Simulation summary

AlSb in F-43m, -0.5% uniaxial strain along [111] / PBEsol (remark: doubtful: the k-points may have missed a band edge, or a crossing of bands) / effective mass of electrons: 0.34 mₑ; vs experiment: unstrained AlSb (zincblende, F-43m): electron mass = 0.39 m_e
CsRbTiBr3I3 in C2, No. 5 / PBE (remark: doubtful) / effective mass of electrons: 1.70 mₑ
InGaAl2N4 in P-6m2, No. 187, at 4 GPa / r2SCAN / effective mass of electrons: 0.20 mₑ
VFeP2S6 in C2, No. 5 / r2SCAN+rVV10 (remark: doubtful) / effective mass of electrons: 4.24 mₑ
orthorhombic GdScO3, +3% uniaxial strain along [100] / PBE (remark: doubtful) / effective mass of electrons: 4.36 mₑ
LaLuY2O6 in Pm, No. 6, -2% uniaxial strain along [010] / LAK (remark: doubtful) / effective mass of electrons: 1.24 mₑ
ScInSi2O7 in C2, -2% biaxial strain in the (010) plane / PBEsol / effective mass of electrons: 0.53 mₑ
GaB2Sb3 in Cc, No. 9 / PBEsol+D3(BJ) / effective mass of electrons: 0.28 mₑ
beta-Lu2Si2O7 / SCAN / effective mass of electrons: 0.47 mₑ
Cs3AgO in P63/mmc, No. 194, -2% biaxial strain in the (10-10) plane / LDA (remark: doubtful) / effective mass of electrons: 0.52 mₑ
KLaZr2O6 in I-42m, +1.6% biaxial strain in the (001) plane, other dimensions held / PBE (remark: doubtful) / effective mass of electrons: 1.59 mₑ
CaCl2-type CaBr2 in Pnnm, +2.4% biaxial strain in the (100) plane / PBEsol / effective mass of electrons: 0.48 mₑ